1. 2H-aluminum nitride, Ge–N defect pair (Ge_Al–N_i), charge +1, spin 1/2, about Cs symmetry, nucleus: N with 4 Al at 1.85 to 1.91 Å, 3.64 Å from the atom with the most spin, mean of 2 alike: r2SCAN on HSE06 geometries (remark: in a test radical the isotropic part was over 25% off the all-electron value) isotropic ¹⁴N hyperfine coupling a 4.51 MHz, axial ¹⁴N hyperfine coupling b (A∥ = a + 2b) 1.71 MHz
2. wurtzite gallium nitride [P63mc], Cd–Mg defect pair (Cd_Ga–Mg_Ga), charge 0, spin 1, about Cs symmetry, nucleus: N with 3 Ga at 1.95 to 1.96 Å and 1 Cd at 2.21 Å, 3.61 Å from the atom with the most spin: HSE06 hybrid DFT isotropic ¹⁴N hyperfine coupling a 8.18 MHz, axial ¹⁴N hyperfine coupling b (A∥ = a + 2b) 11.4 MHz, quadrupole coupling eQVzz/h of ¹⁴N 3.26 MHz, field-gradient asymmetry η 0.10, net spin on the atom (in its Voronoi cell) 0.481 electrons, net s spin on the atom (in its PAW sphere) 0.012 electrons
3. c-boron nitride, substitutional Cr impurity at the B site, charge -1, spin 2, about Cs symmetry, nucleus: N with 3 B at 1.49 to 1.51 Å and 1 Cr at 1.86 Å, 1.86 Å from the atom with the most spin, mean of 2 alike: DD-PBE0 on HSE06 geometries isotropic ¹⁴N hyperfine coupling a -2.00 MHz, axial ¹⁴N hyperfine coupling b (A∥ = a + 2b) 0.58 MHz, quadrupole coupling eQVzz/h of ¹⁴N -2.86 MHz, net spin on the atom (in its Voronoi cell) 0.066 electrons
4. β-silicon nitride, interstitial Ir, charge 0, spin 1/2, about C1 symmetry, nucleus: N with 3 Si at 1.74 to 1.79 Å and 1 Ir at 2.43 Å, 2.43 Å from the atom with the most spin: r2SCAN on HSE06 geometries (remark: in a test radical the isotropic part was over 25% off the all-electron value) isotropic ¹⁴N hyperfine coupling a 32.8 MHz, axial ¹⁴N hyperfine coupling b (A∥ = a + 2b) 7.25 MHz